First-principles data

- wurtzite GaN with Be on 4.17% of the cation sites and Zr on 4.17% of the cation sites, stress-free, one quasi-random Ga44Be2Zr2N48 cell: HSE06 (remark: not checked against measurements) thickness-mode electromechanical coupling coefficient kt² 1.9 %
- w-ZnO:Cd with Cd at 8.33% of cation sites, film orientation (0001), 0% biaxial strain, Zn44Cd4O48 simulation cell, one quasi-random structure: PBEsol (remark: not checked against measurements; the gap is narrow, which makes responses unsure) thickness-mode electromechanical coupling coefficient kt² 7.4 %
- wurtzite GaN with Ca on 12.5% of the cation sites and Ge on 12.5% of the cation sites, stress-free, one quasi-random Ga36Ca6Ge6N48 cell: r2SCAN+rVV10 (remark: not checked against measurements) thickness-mode electromechanical coupling coefficient kt² 2.4 %
- w-Zn0.67Mg0.33O with 4.17% Ti and 4.17% compensating vacancies on the cation sublattice, fully relaxed, single Zn28Mg16Ti2O48 SQS: LDA (remark: not checked against measurements) thickness-mode electromechanical coupling coefficient kt² 20.4 %